r2SCAN predicts that Hf$_2$Rh$_3$Zr$_3$ (space group Immm, no. 71) has a reflectivity at 450 nm of 46 %, a reflectivity at 550 nm of 55 %, a reflectivity at 633 nm of 61 % and a reflectivity at 650 nm of 61 %.
r2SCAN predicts that AlOScY$_2$ (space group P4/mmm, no. 123) has a reflectivity at 450 nm of 51 %, a reflectivity at 550 nm of 60 %, a reflectivity at 633 nm of 59 % and a reflectivity at 650 nm of 58 %.